When the anti-ThCr2Si2-type Gd₂BiO₂(101)/orthorhombic Sr₂SnS₄(010) interface is calculated with r2SCAN+rVV10 (remark: this method failed a lab check: work of separation), the work of separation is 0.93 J/m².
We ran r2SCAN+rVV10 on the cubic Sc₄C₃(110)/orthorhombic GeSe(100) interface and found that its work of separation is 2.42 J/m², its shortest distance across is 1.92 Å and its interface dipole is -1.37 eV.
We ran r2SCAN+rVV10 on Fm-3m LuS(100) on P21/c Ca3WO6(010) (remark: this method failed a lab check: work of separation) and found that its work of separation is 1.73 J/m².
When the hexagonal NiSb(0001)/tetragonal TlInTe₂(211) interface is calculated with r2SCAN+rVV10 (remark: this method failed a lab check: work of separation), the work of separation is 1.49 J/m².
When the hexagonal BN(0001)/rock-salt MgO(100) interface is calculated with r2SCAN+rVV10, the work of separation is 0.40 J/m², the shortest distance across is 2.90 Å and the interface dipole is -0.13 eV.
We ran r2SCAN+rVV10 on the rhombohedral TlErS₂(0001)/cubic ZnSe(111)A interface and found that its work of separation is 0.27 J/m², its shortest distance across is 2.82 Å and its interface dipole is -0.10 eV.
We ran r2SCAN+rVV10 on the HfGeO₄(112) (scheelite type)/Au(111) interface (remark: this method failed a lab check: a work of adhesion's change between two substrates) and found that its work of separation is 1.01 J/m², its work of adhesion (at most twice the metal's surface energy) is 1.01 J/m² and its contact angle is 100 degrees.
When the hexagonal MgB₂(10-10)/tetragonal Zr₃GeO₈(101) interface is calculated with r2SCAN+rVV10 (remark: this method failed a lab check: work of separation), the work of separation is 2.24 J/m².
When the Al-terminated Ti₂AlC(0001) (211 MAX type)/Bi(0001) interface is calculated with r2SCAN+rVV10, the work of separation is 0.78 J/m², the work of adhesion (at most twice the metal's surface energy) is 0.62 J/m², the contact angle is 0 degrees and the spacing is 2.58 Å.
We ran r2SCAN+rVV10 on the cubic LaNi₂(110)/cubic NiAl(110) interface and found that its work of separation is 3.08 J/m², its shortest distance across is 2.35 Å and its contact potential is -2.22 eV.
We ran r2SCAN+rVV10 on the wolframite NiWO₄(120)/orthorhombic ZnSiN₂(010) interface and found that its work of separation is 1.65 J/m², its shortest distance across is 1.63 Å and its interface dipole is 0.24 eV.
We ran r2SCAN+rVV10 on the β′-NbRu(111)/tetragonal BaTe₃(100) interface (remark: this method failed a lab check: work of separation) and found that its work of separation is 3.21 J/m².